DFT results

Task: estimate the r2SCAN+rVV10 result for BiFrO₂ in #15.
Answer: Bi 6s PDOS per atom integrated over occupied states 1.5, centre of gravity of the occupied Bi 6s states with respect to the top of the valence band -8.46 eV, Bi 6p PDOS per atom integrated over occupied states 1.6, centre of gravity of the occupied Bi 6p states with respect to the top of the valence band -2.83 eV, O 2p PDOS per atom integrated over occupied states 5.1 and centre of gravity of the occupied O 2p states with respect to the top of the valence band -1.79 eV

Task: estimate the DFT-r2SCAN result for ZnZr₃C₂ in #194.
Answer: real part of the dielectric function at 633 nm 0.94 and absorptive part ε2 of the complex permittivity for 633 nm light 7.8

Task: estimate the DFT-r2SCAN result for NiCaSr₃ in #221.
Answer: CIELAB lightness L* 83, a* -4, b* (CIELAB color) 9 and CIELAB chroma 10

Task: estimate the r2SCAN with spin–orbit coupling result for C₁₂H₁₂Cl₃FN₄O₃S in #1.
Answer: bandgap (r2SCAN, SOC included) 3.55 eV

Task: estimate the r2SCAN with spin–orbit coupling result for InBiBa₂O₆ in #225.
Answer: SOC-induced valence-band spin splitting 0.00 meV, k-linear spin-splitting coefficient of the valence band 0.00 eV Å, spin splitting ΔCB 0.00 meV and spin-splitting parameter α of the conduction band 0.00 eV Å

Task: estimate the r2SCAN shifted to the HSE06 gap result for ZrCaLi₂Se₄ in #10.
Answer: calculated blueshift of the absorption onset from the bandgap 0.17 eV, threshold energy for direct absorption of 10 per micrometer 2.76 eV, α at 589 nm (direct transitions only) 2.9 per μm and maximum theoretical PV efficiency for a 0.5-micrometer-thick absorber (direct absorption only) 26.2 %

Q: What does r2SCAN+U shifted to the HSE06 gap give for Fe₂Mo₂O₇(SeO₃)₂·H₂O in #15?
A: The threshold energy for direct absorption of 1 per micrometer is 3.57 eV, the calculated blueshift of the absorption onset from the bandgap is 0.03 eV, the threshold energy for direct absorption of 10 per micrometer is 3.80 eV, the α at 589 nm (direct transitions only) is 0.00 per μm and the maximum theoretical PV efficiency for a 0.5-micrometer-thick absorber (direct absorption only) is 1.0 %.

Task: estimate the r2SCAN+rVV10 shifted to the HSE06 gap result for Cs₂Ge₂Se₅ in #15.
Answer: long-wavelength refractive index 2.21, high-frequency relative permittivity 4.88, refractive index n (λ = 589 nm) 2.36, birefringence in the long-wavelength limit 0.032, double refraction for 589 nm light 0.046 and threshold energy for direct absorption of 1 per micrometer 2.89 eV

Q: What does DFT-HSE06 give for Ac3Al5SnO14 in P321?
A: The calculated direct gap Eg^dir is 5.61 eV, the calculated Eg^SOC is 5.49 eV and the calculated minimum vertical band gap in the presence of SOC is 5.60 eV.

Q: What does DFT-r2SCAN give for Ir₆MoTi in #123?
A: The unscreened free-carrier plasma energy ħω_p is 5.36 eV, the lowest of the three principal unscreened plasma energies is 5.28 eV, the solar absorptance at zero transmittance is 34 %, the luminous transmittance of a 10 nm thick film is 8 %, the hyperbolic window width is 0.00 eV and the average interband ε₂ between 800 and 2500 nm is 45.

Q: What does r2SCAN+U give for Cr₂NiRbO₈ in #147?
A: The magnitude of CQ(Ni) is 18.9 MHz, the maximum nickel nuclear quadrupole resonance (NQR) frequency is 9.45 MHz, the EFG Vzz (Cr) is 0.88 ×10²¹ V/m², the quadrupole asymmetry parameter for chromium is 0.91, the magnitude of CQ(Cr) is 3.18 MHz and the maximum chromium nuclear quadrupole resonance (NQR) frequency is 1.79 MHz.

Q: What does DFT-r2SCAN give for Ni₂Ti₁₃ in #2?
A: The cell volume per atom is 16.2 A^3/atom.

Q: What does DFT-r2SCAN give for Sn-119 Mossbauer data on Bi₂SnPd₇P₂ in #139?
A: The Sn isomer shift relative to CaSnO₃ or SnO₂ is 1.70 mm/s, the Mössbauer quadrupole splitting of tin is -0.29 mm/s, the EFG Vzz (Sn) is 3.47 ×10²¹ V/m² and the quadrupole asymmetry parameter for tin is 0.00.

Q: What does DFT-r2SCAN give for Bi₆ZnO₁₆S₂ in #5?
A: The C46 is -2.9 GPa.

Q: What does DFT-r2SCAN give for LaPd2Ge3 in I4/mmm?
A: The La 5d PDOS per atom integrated over occupied states is 2.1, the EF-referenced center of mass of the occupied La 5d partial DOS is -2.50 eV, the La 4f PDOS per atom integrated over occupied states is 0.2, the EF-referenced center of mass of the occupied La 4f partial DOS is -2.02 eV, the Pd 4d PDOS per atom integrated over occupied states is 9.2 and the EF-referenced center of mass of the occupied Pd 4d partial DOS is -3.72 eV.

Task: estimate the DFT-r2SCAN result for Ga₅NiU in #123.
Answer: U 6d PDOS per atom integrated over occupied states 3.2, EF-referenced center of mass of the occupied U 6d partial DOS -3.47 eV, U 5f PDOS per atom integrated over occupied states 2.9, EF-referenced center of mass of the occupied U 5f partial DOS -0.89 eV, Ni 3d PDOS per atom integrated over occupied states 8.8 and EF-referenced center of mass of the occupied Ni 3d partial DOS -2.55 eV

Q: What does DFT-r2SCAN give for Pd₃TiZr₂ in #65?
A: The reflectivity (450 nm) is 40 %, the reflectivity (550 nm) is 49 %, the reflectivity (633 nm) is 58 % and the reflectivity (650 nm) is 59 %.

Q: What does r2SCAN+U+rVV10 give for CrCdK₂Cl₆ in #14?
A: The volume magnetization μ0M is 0.19 T.

Q: What does DFT-r2SCAN give for Pt₃Zr₃Sb₄ in #220?
A: The EFG Vzz (Zr) is 3.12 ×10²¹ V/m², the quadrupole asymmetry parameter for zirconium is 0.00, the magnitude of CQ(Zr) is 13.3 MHz, the maximum zirconium nuclear quadrupole resonance (NQR) frequency is 3.99 MHz, the EFG Vzz (Sb) is -15.1 ×10²¹ V/m² and the quadrupole asymmetry parameter for antimony is 0.00.

Task: estimate the DFT-r2SCAN result for Ag₂CaTeS₄ in #74.
Answer: calculated Eg^SOC 0.00 eV

Q: What does DFT-HSE06 give for double perovskite FeCa₂SbO₆?
A: The largest magnitude of the magnetisation integrated over one Fe-centred atomic sphere is 4.07 μB.

Q: What does r2SCAN+rVV10 give for BaSrRhIn in R3m?
A: The cell volume per atom is 38.1 A^3/atom.

Q: What does r2SCAN+rVV10 give for PuLi₂Rb₃Br₉ in #164?
A: The minimum Li–Br interatomic distance is 2.47 Å, the minimum Pu–Br interatomic distance is 2.74 Å and the minimum Rb–Br interatomic distance is 3.52 Å.

Task: estimate the DFT-r2SCAN result for Zn₂AgSrGe in #44.
Answer: Sr 4d PDOS at EF (states/eV/Sr atom) 0.50, Ag 4d PDOS at EF (states/eV/Ag atom) 0.046, Zn 3d PDOS at EF (states/eV/Zn atom) 0.008, Ge 4s PDOS at EF (states/eV/Ge atom) 0.035 and Ge 4p PDOS at EF (states/eV/Ge atom) 0.36

Task: estimate the DFT-r2SCAN result for Zn₄AuMn in #191.
Answer: reflectivity (450 nm) 64 %, reflectivity (550 nm) 64 %, reflectivity (633 nm) 59 % and reflectivity (650 nm) 59 %

Q: What does DFT-r2SCAN give for Ba3Ta2N5F2 in I4/mmm?
A: The volume magnetization μ0M is 0.019 T and the degree of spin polarisation at the Fermi energy is -39 %.

Q: What does DFT-r2SCAN give for NbCoRbS₃ in #11?
A: The intraband plasma frequency is 0.36 eV, the Fermi-surface rms average of vF is 1.27 ×10⁵ m/s, the ρ0λ product is 562 ×10⁻¹⁶ Ω m², the lowest free-carrier plasma energy is 0.09 eV, the maximum Drude plasma frequency is 0.59 eV and the ρ × λ (best axis) is 232 ×10⁻¹⁶ Ω m².

Q: What does DFT-r2SCAN give for CaBaSi in #129?
A: The linear pressure coefficient of Eg is -74.1 meV/GPa, the calculated band-gap deformation potential dE_g/d ln V is 2.37 eV, the calculated derivative of the smallest direct gap with respect to ln V is 2.37 eV and the bulk modulus of elasticity is 32.0 GPa.

Q: What does DFT-r2SCAN give for Sn₂Cu₉Y in #127?
A: The density of states at the Fermi level is 0.21 per eV per atom.

Q: What does r2SCAN+U give for Mn2O3 in P-1?
A: The E(VB) − E(VB−1) in the spin channel of the valence-band maximum is 0.19 eV.

Task: estimate the DFT-r2SCAN result for In₅PtSc in #123.
Answer: CIELAB lightness L* 83, a* -1, b* (CIELAB color) 5 and CIELAB chroma 5

Q: What does r2SCAN+rVV10 give for C₆H₃ClF₃NO in #14?
A: The electron DOS effective mass is 17 m_0, the Nc at room temperature is 1.8e+21 per cm³, the energy of the next conduction band above the lowest one is 0.00 eV, the hole effective mass is 25 m_0, the density-of-states mass md* for holes is 12 m_0 and the valence band effective density of states Nv at room temperature is 1.1e+21 per cm³.